rVV10 gives MgGeS2 [P63mc] a wavenumber of the lowest-lying optical phonon at the Brillouin zone centre (negative if imaginary) of 19.57 cm-1. r²SCAN gives Cs2PtF4Cl2 [I4/mmm] (+2% uniaxial strain along [001]) a wavenumber of the lowest-lying optical phonon at the Brillouin zone centre (negative if imaginary) of 32.04 cm-1, a mean clamped-ion dielectric constant of 2.642, a directionally averaged long-wavelength refractive index of 1.625 and a refractive index difference ne − no of 0.141. SOGGA11 gives NbNi [P4/mmm] (on the lattice of VNi) a wavenumber of the lowest-lying optical phonon at the Brillouin zone centre (negative if imaginary) of 202.0 cm-1. HSE06 predicts that C40 chromium disilicide (+4.5% uniaxial strain along [11-20]) has a wavenumber of the lowest-lying optical phonon at the Brillouin zone centre (negative if imaginary) of 208.4 cm-1. r²SCAN predicts that ZnGa2SiN4 [I-42m] has a wavenumber of the lowest-lying optical phonon at the Brillouin zone centre (negative if imaginary) of 187.5 cm-1, a mean clamped-ion dielectric constant of 5.122, a directionally averaged long-wavelength refractive index of 2.263 and a refractive index difference ne − no of -0.013. PBEsol predicts that FeCuS [P4/nmm] (remark: doubtful) has a wavenumber of the lowest-lying optical phonon at the Brillouin zone centre (negative if imaginary) of 71.34 cm-1. PET-OMAD-S (machine-learned potential) predicts that Tl2Ga2AlAs5 [R3m] has a wavenumber of the lowest-lying optical phonon at the Brillouin zone centre (negative if imaginary) of 23.32 cm-1. HSE12 gives Zr3Ga5 [Pmmm] (on the lattice of Ti3Ga5) a wavenumber of the lowest-lying optical phonon at the Brillouin zone centre (negative if imaginary) of 119.7 cm-1. PET-OMat-S (machine-learned potential) gives Sc2RhZn3 [R-3m] a wavenumber of the lowest-lying optical phonon at the Brillouin zone centre (negative if imaginary) of 63.68 cm-1. PET-MAD-S 1.6 (machine-learned potential) gives ordered Mg0.25Zn0.75Se [R3m] a wavenumber of the lowest-lying optical phonon at the Brillouin zone centre (negative if imaginary) of 41.09 cm-1. PET-OMAD-S (machine-learned potential) gives ZnAg5 [P4/mmm] a wavenumber of the lowest-lying optical phonon at the Brillouin zone centre (negative if imaginary) of 60.70 cm-1. PBEsol predicts that Ba2AgAuO4 [C2/m] has a wavenumber of the lowest-lying optical phonon at the Brillouin zone centre (negative if imaginary) of 40.22 cm-1. PET-OMat-S (machine-learned potential) gives ZnZr3 [Pmm2] a wavenumber of the lowest-lying optical phonon at the Brillouin zone centre (negative if imaginary) of 46.07 cm-1. r²SCAN predicts that Li7O2I3 [I4/mmm] has a wavenumber of the lowest-lying optical phonon at the Brillouin zone centre (negative if imaginary) of 49.40 cm-1, a mean clamped-ion dielectric constant of 3.753 and a directionally averaged long-wavelength refractive index of 1.937. PBEsol predicts that In3PAsSb [C2221] has a wavenumber of the lowest-lying optical phonon at the Brillouin zone centre (negative if imaginary) of 42.63 cm-1, a direction-averaged lattice contribution to the thermal conductivity at 300 K of 10.64 W m⁻¹ K⁻¹ and an orientation-averaged phonon thermal conductivity at 300 K for isotopically pure material of 10.66 W m⁻¹ K⁻¹. PET-OMat-S (machine-learned potential) predicts that CoPdNi2 [R3m] (+2.4% biaxial strain in the (0001) plane) has a wavenumber of the lowest-lying optical phonon at the Brillouin zone centre (negative if imaginary) of 79.16 cm-1. r²SCAN predicts that NbCoMo4 [Cmm2] (+2.4% biaxial strain in the (001) plane, other dimensions held) has a wavenumber of the lowest-lying optical phonon at the Brillouin zone centre (negative if imaginary) of -44.51 cm-1. PET-OMAD-S (machine-learned potential) gives CaHfTiPt2 [I-4m2] a wavenumber of the lowest-lying optical phonon at the Brillouin zone centre (negative if imaginary) of 94.83 cm-1. HSE06 predicts that TiW2C2 [Immm] has a wavenumber of the lowest-lying optical phonon at the Brillouin zone centre (negative if imaginary) of 164.0 cm-1. PET-OMat-S (machine-learned potential) predicts that TaNb3Mo4 [Pmmm] has a wavenumber of the lowest-lying optical phonon at the Brillouin zone centre (negative if imaginary) of 84.09 cm-1. HSE06 gives B4PAsSb2 [Pmm2] a wavenumber of the lowest-lying optical phonon at the Brillouin zone centre (negative if imaginary) of 115.8 cm-1. r²SCAN predicts that ordered Sn0.375Si0.125Ge0.5 [Amm2] (+1% biaxial strain in the (100) plane, other dimensions held) has a wavenumber of the lowest-lying optical phonon at the Brillouin zone centre (negative if imaginary) of 47.41 cm-1. PBEsol gives SnPb3C2Ge2 [Pmm2] a wavenumber of the lowest-lying optical phonon at the Brillouin zone centre (negative if imaginary) of 25.52 cm-1. SOGGA predicts that alpha-yttrium dicarbide (-1% biaxial strain in the (001) plane) has a wavenumber of the lowest-lying optical phonon at the Brillouin zone centre (negative if imaginary) of 365.5 cm-1.